First-principles data

Calculations on MgZnY4O8 (F-43m) with DFT (LDA) yield a hole eff. mass (directional harmonic avg.) of 1.143 m₀.

With DFT (r2SCAN), we obtain for RbKSc2S4 (P-6m2) a hole eff. mass (directional harmonic avg.) of 0.609 m₀.

With r2SCAN+D3(BJ), we obtain for Ca3AtI5 (#146) a hole eff. mass (directional harmonic avg.) of 0.735 m₀, a frequency of the highest optical mode at Γ in the computed cell of 205.9 cm⁻¹ and a CaAt2–CaI2 mixing energy (P-3m1 endmembers as reference) of 0.577 meV per atom.

Calculations on NiSnSeS2 (#12) with rVV10 yield a hole eff. mass (directional harmonic avg.) of 1.194 m₀, a G_Hill of 10.40 GPa, a VRH Young's modulus of 27.94 GPa and a Poisson's ratio (Voigt–Reuss–Hill average) of 0.344.

Calculations on CaAgTeCl (R-3m) with r2SCAN+D4 yield a hole eff. mass (directional harmonic avg.) of 0.560 m₀.

With WC, we obtain for LaLuCu2O2Se2 (#99) a hole eff. mass (directional harmonic avg.) of 0.482 m₀.

Calculations on LiTiRhSn (#216) with DFT (LDA) (remark: doubtful) yield a hole eff. mass (directional harmonic avg.) of 1.077 m₀.

Calculations on YCrF6 (#225) with r2SCAN+rVV10 (remark: doubtful) yield a hole eff. mass (directional harmonic avg.) of 7.422 m₀.

Calculations on MgZn4S4Te (R3m) with DFT (LDA) (remark: doubtful: the gap is so narrow that the bands may be inverted) yield a hole eff. mass (directional harmonic avg.) of 0.263 m₀.

Calculations on RbKZn2P2 (P-3m1) with vdW-DF3-opt2 yield a hole eff. mass (directional harmonic avg.) of 0.171 m₀.

With DFT (r2SCAN), we obtain for Mg4SSe2Te (#160) a hole eff. mass (directional harmonic avg.) of 0.516 m₀.

Calculations on MgCd3SeTe3 (#38) with DFT (PBEsol) yield a hole eff. mass (directional harmonic avg.) of 0.212 m₀, a G_Hill of 13.59 GPa, a VRH Young's modulus of 36.81 GPa, a frequency of the highest optical mode at Γ in the computed cell of 265.3 cm⁻¹, a Poisson's ratio (Voigt–Reuss–Hill average) of 0.354 and a polycrystalline longitudinal sound velocity of 3.374 km/s.

Calculations on Mg4HgSeTe4 (#82) with DFT (r2SCAN) yield a hole eff. mass (directional harmonic avg.) of 0.499 m₀.

With r2SCAN+D3(BJ), we obtain for BaCaSn2O6 (#44) (remark: doubtful) a hole eff. mass (directional harmonic avg.) of 2.083 m₀.

With HSE06+D3(BJ), we obtain for LiTeO3F (#12) (remark: doubtful) a hole eff. mass (directional harmonic avg.) of 4.738 m₀.

With DFT (PBEsol), we obtain for Ba3P2S8 (R-3m) (remark: doubtful) a hole eff. mass (directional harmonic avg.) of 0.644 m₀.

Calculations on ScAuTe2 (#166) with BLYP yield a hole eff. mass (directional harmonic avg.) of 0.291 m₀.

With DFT (PBEsol), we obtain for Cs4Zn2SnSi (Amm2) a hole eff. mass (directional harmonic avg.) of 0.548 m₀, a G_Hill of 4.89 GPa, a VRH Young's modulus of 13.10 GPa, a frequency of the highest optical mode at Γ in the computed cell of 333.4 cm⁻¹, a Cs2ZnSi–Cs2ZnSn mixing energy (Cmcm endmembers as reference) of -2.349 meV per atom and a Poisson's ratio (Voigt–Reuss–Hill average) of 0.339.

With r2SCAN+D3(BJ), we obtain for BaRaCaSO6 (#216) (remark: doubtful) a hole eff. mass (directional harmonic avg.) of 2.316 m₀.

Calculations on Na3InI3Cl3 (#1) with DFT (PBEsol) (remark: doubtful) yield a hole eff. mass (directional harmonic avg.) of 1.077 m₀.

With MGGAC, we obtain for Hf2CN4 (P-3m1) a hole eff. mass (directional harmonic avg.) of 1.423 m₀.

With DFT (r2SCAN), we obtain for Zn2GeSiN4 (I-4) (remark: doubtful) a hole eff. mass (directional harmonic avg.) of 1.291 m₀.

Calculations on lanthanum disilicate (La2Si2O7) (#12) with LDA+U yield a hole eff. mass (directional harmonic avg.) of 1.234 m₀.

With DFT (r2SCAN), we obtain for Ga4CO4 (#82) (remark: doubtful) a hole eff. mass (directional harmonic avg.) of 1.133 m₀.

Calculations on Sr3BAsO3 (#194) with DFT (r2SCAN) (remark: doubtful) yield a hole eff. mass (directional harmonic avg.) of 1.130 m₀.

Calculations on BaMg3S4 (P63/mmc) with BEEF-vdW yield a hole eff. mass (directional harmonic avg.) of 0.502 m₀.

Calculations on RbK4F5 (C2/m) with hybrid DFT (HSE06) (remark: doubtful) yield a hole eff. mass (directional harmonic avg.) of 3.011 m₀.

With AM05, we obtain for BaCaPCl (#160) a hole eff. mass (directional harmonic avg.) of 0.870 m₀.

With OFR2, we obtain for RbK2Cu3P2 (#166) a hole eff. mass (directional harmonic avg.) of 0.769 m₀.

With DFT (r2SCAN), we obtain for Mg2Cd4SeSTe4 (#5) a hole eff. mass (directional harmonic avg.) of 0.491 m₀, a G_Hill of 17.43 GPa, a VRH Young's modulus of 46.75 GPa, a frequency of the highest optical mode at Γ in the computed cell of 288.2 cm⁻¹, a MgCd2SeTe2–MgCd2STe2 mixing energy (C2 endmembers as reference) of -0.176 meV per atom and a Poisson's ratio (Voigt–Reuss–Hill average) of 0.341.

With DFT (r2SCAN), we obtain for CuScAl4O8 (#160) (remark: doubtful) a hole eff. mass (directional harmonic avg.) of 6.048 m₀.

With DFT (LDA), we obtain for Ga4AlAs2P3 (#44) a hole eff. mass (directional harmonic avg.) of 0.183 m₀.